[HSE06-D3(BJ)//r²SCAN+rVV10] clean Si(001)-(2×1), reaction Te (adatom) + Si (top layer) → Te (top layer) + Si (adatom) (incorporation of an adatom), 2.36 nm² cell (remark: not checked against measurements): ΔE_inc (negative if favourable) = 0.40 eV
[rev-vdW-DF2//r²SCAN+rVV10] clean (110) surface of GaAs, reaction Sb (adatom) + As (top layer) → Sb (top layer) + As (adatom) (incorporation of an adatom), 1.35 nm² cell (remark: not checked against measurements): ΔE_inc (negative if favourable) = 0.31 eV